DFT results

When Fe3SrNa2K2P4O16 in P21/c is calculated with a learned potential, harmonic, on a structure that the potential relaxed and DFT didn't, the lowest Γ-point optical phonon frequency from a machine-learned potential (negative if imaginary) is 44 cm-1, the MLIP highest zone-center phonon frequency without the non-analytical correction is 1175 cm-1, the minimum phonon frequency over cell-doubling q-points with a machine-learned interatomic potential (negative values denote imaginary frequencies) is 42 cm-1, the imaginary soft-mode frequency from an ML potential (most negative value, 0 if none) is 0 cm-1, the maximum phonon frequency (machine-learning potential) is 1182 cm-1 and the average vibrational frequency calculated with a machine-learned force field is 427 cm-1.